r2SCAN+rVV10 run on bare Mo(110), I atom (bonded to H, and to 2 Mo of the surface) of intact adsorbed HI, coverage 0.89 per nm² (remark: at best metastable, as a reacted form is lower) finished: I-H bond distance = 1.71 angstrom, smallest r(I–Mo) to a substrate atom = 2.80 angstrom, length of the longest bond from iodine to surface molybdenum = 2.84 angstrom, height z (z = 0 at the top heavy atom of the adsorbate-free surface) = 2.5 angstrom